MS-PBEl run on MAX-phase CGaTi2, Tl substituting for Ga, sublattice concentration 1/8 (remark: doubtful: it includes the strain energy of another functional's geometry) finished: substitution energy = 0.75 eV
r2SCAN+rVV10 run on tetragonal As6BGa4In (space group P-4m2), Al substituting for In, sublattice concentration 1/4 finished: substitution energy = -0.73 eV
vdW-DF3-opt2 run on orthorhombic CsKSnZn (space group Amm2), Ba substituting for K, sublattice concentration 1/8 (remark: doubtful: it includes the strain energy of another functional's geometry) finished: substitution energy = -0.24 eV
PBEsol run on Fe9CoPt2 (space group P4/mmm), Mn substituting for Fe (site 3 of 4), 1 in 18 finished: substitution energy = 0.17 eV
r2SCAN run on tetragonal zinc tin antimonide (ZnSnSb2) (space group I-42d), Cd substituting for Sn, sublattice concentration 1/8 finished: substitution energy = 0.57 eV
PET-OMat-S (machine-learned potential) run on MgLaPd2Ga (space group I-4m2), Zr substituting for La, 1 in 5 finished: substitution energy = 0.98 eV
r2SCAN run on CoO2Pt delafossite, Nb substituting for Co, sublattice concentration 1/7 (remark: doubtful: two programs disagree under PBEsol) finished: substitution energy = -1.40 eV
PBEsol run on BaAu3Si (space group C2/m), Hf substituting for Ba, 1 in 6 finished: substitution energy = 2.20 eV
PBEsol run on L12 InPt3, Mo substituting for In, sublattice concentration 1/8 finished: substitution energy = -0.27 eV
r2SCAN run on cubic yttrium hexaboride (YB6) (space group Pm-3m), Sc substituting for Y, sublattice concentration 1/4 (remark: doubtful: it includes the strain energy of another functional's geometry) finished: substitution energy = 1.20 eV
r2SCAN+SOC run on GaAl2N2P (space group P3m1), Mg substituting for Al (site 3 of 4), 1 in 16 finished: substitution energy = -0.19 eV
HSE06 run on orthorhombic Au4Si3Sr2Zn (space group C222), Ge substituting for Si (5-fold site), sublattice concentration 1/9 finished: substitution energy = -0.10 eV
HSE06 run on tetragonal Al4CuMo (space group P4/mmm), Mn substituting for Cu, sublattice concentration 1/4 (remark: doubtful) finished: substitution energy = 1.42 eV
SCAN+rVV10 run on scheelite-type YVO4 (space group I41/a), Au substituting for V, 1 in 4 (remark: doubtful: it includes the strain energy of another functional's geometry) finished: substitution energy = 12.37 eV
PBEsol run on Si5C7 (space group Pm), Al substituting for Si (site 5 of 5), 1 in 20 (remark: doubtful) finished: substitution energy = 1.17 eV
LDA run on hexagonal FeIn2Y6 (space group P-62m), Al substituting for In, sublattice concentration 1/6 (remark: doubtful: it includes the strain energy of another functional's geometry) finished: substitution energy = 0.48 eV
r2SCAN run on GaB4P4Sb (space group I-4), Si substituting for P, 1 in 16 finished: substitution energy = 1.65 eV
HSE06 run on triclinic CdS2Se4Zn5 (space group P1), As substituting for Se (site 2 of 4), sublattice concentration 1/8 (remark: doubtful: it includes the strain energy of another functional's geometry) finished: substitution energy = 2.42 eV
r2SCAN+D3(BJ) run on tetragonal N2NaTa (space group I-42d), O substituting for N, sublattice concentration 1/16 finished: substitution energy = -1.31 eV
PBEsol run on orthorhombic BaCoGa4 (space group Pmma), Ni substituting for Co, sublattice concentration 1/4 finished: substitution energy = -0.27 eV
HSE06 run on tetragonal Ca5GaGe2 (space group I4/mcm), Si substituting for Ga, sublattice concentration 1/4 finished: substitution energy = -0.31 eV
TM run on monoclinic Cd4MgS3Se2 (space group Cm), Hg substituting for Cd (site 4 of 4), sublattice concentration 1/16 (remark: doubtful: it includes the strain energy of another functional's geometry) finished: substitution energy = 0.94 eV
r2SCAN run on rhombohedral BO3Rh (space group R-3c), Ru substituting for Rh, sublattice concentration 1/8 (remark: doubtful) finished: substitution energy = -0.01 eV
rMS-RPBEl run on monoclinic CaO5V2 (space group P2_1/m), Hf substituting for Ca, sublattice concentration 1/4 (remark: doubtful: it includes the strain energy of another functional's geometry) finished: substitution energy = 0.80 eV